First-principles data

When an O vacancy with added 2 H near the interface of amorphous Al2O3 on amorphous InGaZnO4 (2.0 Å into the amorphous Al2O3 from interface 1) is calculated with r2SCAN meta-GGA (remark: one site in one model; a lower structure may be missing; the passivant doesn't stay bonded at the defect; includes a wider rearrangement of the stack; an unsure charge correction; its depth differs with its charge; not checked against measurements), the binding energy relative to 2 separated H interstitials 5.2 Å deep in amorphous Al₂O₃ (positive for binding), with the Fermi level at the a-InGaZnO₄ VBM is -0.11 eV, the E_B (bound if positive) relative to 2 separate interstitial H atoms at 5.2 Å in a-Al₂O₃, for E_F = E_midgap(a-InGaZnO₄) is -0.11 eV and the binding energy (positive if bound) relative to 2 separate atoms of interstitial H 5.2 Å into the amorphous Al₂O₃, Fermi level at the CBM of amorphous InGaZnO₄ is -0.11 eV.